Within PBEsol+U, Mg2ZrSiO6 in R3 is found to have a mean electron mass of 0.88 m_e.

Within PBEsol, orthorhombic BaSrTi2O6 in Pmm2, No. 25 (under 9 GPa) is found to have a volume of 11.6 Å³/atom.

monoclinic Si5GeN8 in Cc, No. 9 (-1.6% uniaxial deformation along [100]) was studied in GFN1-xTB (tight binding), where its calculated smallest direct gap equals 4.153 eV.

orthorhombic CsScMnF6 in Imma, No. 74 was studied in PBE+U, where its net moment equals 0.00 μB/atom.

Within PBE+U, NaMgMnF6 in C2/c is found to have a net moment of 0.44 μB/atom.

orthorhombic Sn2SiGeO8 in Pmmm, No. 47 (+1% uniaxial deformation along [100]) was studied in r2SCAN, where its calculated band gap equals 1.79 eV.

cubic AuMn in Pm-3m, No. 221 (cell parameters taken from VMn) was studied in PBEsol, where its density of states within about 0.2 eV of the Fermi level equals 1.098 states/eV per atom, its mean Fermi velocity equals 3.605 10⁵ m/s, its spin polarisation near the Fermi level equals -48.42 %, its elastic constant C11 equals 401.5 GPa, its elastic constant C12 equals 469.5 GPa and its elastic constant C44 equals 226.1 GPa.

Within MACE-MPA-0 (machine-learned potential), Pt10AuAlP2 in Pmmm is found to have an energy of formation of -0.41 eV/atom.

cubic ZrSe2 in Fm-3m, No. 225 was studied in PBEsol, where its mean Fermi velocity equals 3.396 10⁵ m/s.

A15 Nb3Ge (under biaxial strain of +2% in the (110) plane, other dimensions fixed) was studied in r2SCAN, where its density of states within about 0.2 eV of the Fermi level equals 1.236 states/eV per atom, its energy relative to the unstrained cell equals 14.84 meV/atom and its mean in-plane stress, positive in tension equals 7.174 GPa.

A freestanding sheet of MgCdCl4 (uniaxial ΔL/L0 = +4% along the in-plane direction orthogonal to a shortest lattice vector) was studied in PBEsol, where its calculated smallest direct gap equals 4.190 eV.

rhombohedral TiSi4C5 in R3m, No. 160 (under 4 GPa) was studied in LDA, where its hole mass (harmonic mean over directions) equals 0.767 m_e.

monoclinic V3Mn3Si2 in Pm, No. 6 was studied in MACE-MPA-0 (machine-learned potential), where its shear modulus (Hill average) equals 90.34 GPa and its Young's modulus (Hill average) equals 234.5 GPa.

orthorhombic MnFePtNi in Pmmm, No. 47 ([100]–[010] shear strain: +2.25%) was studied in LDA, where its density of states within about 0.4 eV of the Fermi level equals 1.125 states/eV per atom, its largest spin moment on one atom equals 2.680 μB, its energy relative to the unstrained cell equals 3.151 meV/atom and its shear stress equals 3.837 GPa.

monoclinic YScSi2O7 in C2, No. 5 (biaxial ε∥ = +1%, (010) plane) was studied in PET-OMAD-S+D3(BJ) (machine-learned potential), where its volume equals 12.0 Å³/atom.

Within optB88-vdW, monoclinic CoCu2Ni in Cm, No. 8 (cell parameters taken from CoPt2Ni) is found to have a density of states within about 0.2 eV of the Fermi level of 1.132 states/eV per atom, a mean Fermi velocity of 2.282 10⁵ m/s, a spin polarisation near the Fermi level of -65.54 % and a largest spin moment on one atom of 1.756 μB.

orthorhombic Ge5Si in Imm2, No. 44 was studied in RPBE (remark: without LO-TO splitting), where its top optical phonon equals 360 cm-1.

Within PET-OMat-S (machine-learned potential), 6H-SiC in P6_3mc, No. 186 (biaxial ε∥ = +1.2%, (11-20) plane) is found to have an energy relative to the unstrained cell of 4.833 meV/atom and a mean in-plane stress, positive in tension of 6.083 GPa.

hexagonal SbVTe4 in P-6m2, No. 187 was studied in r²SCAN+rVV10, where its calculated band gap equals 0.00 eV.

Within PBE, orthorhombic CoNiCu in Imm2, No. 44 is found to have a net moment of 0.76 μB/atom.

CuGaSTe in R3m (-1% uniaxial strain along [0001]) was studied in PET-MAD-S 1.6 (machine-learned potential), where its energy relative to the unstrained cell equals 0.649 meV/atom and its uniaxial stress, positive in tension equals -0.897 GPa.

Within PBE, monoclinic PtNi3 in P2/m, No. 10 is found to have an energy of formation of 0.05 eV/atom.

Within PBEsol, orthorhombic GeSi2O6 in C222, No. 21 (biaxial ε∥ = +3.6%, (100) plane) is found to have a volume of 15.1 Å³/atom.

Within PBEsol, hexagonal Li2ZrMoO4 in P-6m2, No. 187 (biaxial ε∥ = +3%, (0001) plane) (remark: doubtful) is found to have a strain normal to the (0001) plane of -1.421 %.

Cd3MgS2Se2 in Cmm2 was studied in PBEsol+D3(BJ), where its mean electron mass equals 0.12 m_e.

Within LDA, γ-TiAl is found to have a density of states within about 0.2 eV of the Fermi level of 0.949 states/eV per atom and a mean Fermi velocity of 3.538 10⁵ m/s.

Within HSE06, wurtzite CdO in P6_3mc, No. 186 is found to have a calculated band gap of 1.12 eV. As measured, CdO (rock-salt, Fm-3m) has a band gap of 0.8 eV (298 K, indirect).

Within PBE, tetragonal NaZnAs in P4/nmm, No. 129 (biaxial ε∥ = +1.5%, (001) plane) (remark: without LO-TO splitting) is found to have a top optical phonon of 212 cm-1.

orthorhombic Ni8GeSi3 in Imm2, No. 44 (under 8 GPa) was studied in MACE-MPA-0 (machine-learned potential), where its volume equals 10.8 Å³/atom.

orthorhombic Sr2LuFeO5 in Ima2, No. 46 was studied in r2SCAN, where its net moment equals 0.00 μB/atom.

Within PET-OMAD-S (machine-learned potential), B20 CoSi in P2_13, No. 198 (biaxial ε∥ = +1%, (001) plane) is found to have a lowest optical phonon at the zone centre (negative if imaginary) of 177.0 cm⁻¹.

Within PBEsol, trigonal Pt4Au3Ag2Sn3 in P-3m1, No. 164 (under 6 GPa) is found to have a density of states within about 0.4 eV of the Fermi level of 0.390 states/eV per atom.